DFT results

compound & symmetry & functional & result \\
\hline
ScAgSeS & R3m & PET-OMAD-S (machine-learned potential) & C$_{44}$ 3.08 GPa; isotropic Poisson ratio (VRH) 0.431 \\
magnesium cerium nickel phosphide MgCeNi$_2$P$_2$ & P$\bar{3}$m1 & SevenNet-l3i5 (machine-learned potential) & C$_{44}$ 52.94 GPa; isotropic Poisson ratio (VRH) 0.343; longitudinal wave speed c$_L$ in a polycrystal 5.630 km/s; polycrystalline transverse sound velocity 2.753 km/s; Debye temperature (elastic) 369.1 K \\